{"formula": "Ti(OiPr)4 adsorbed on W(110), with half a layer of O in threefold hollows (2×1)", "case": "coverage 0.59 × 10¹⁴ cm⁻², molecular state", "xc": "vdW-DF2", "shortest O(adsorbate)-W(surface) bond length [Å]": 2.20}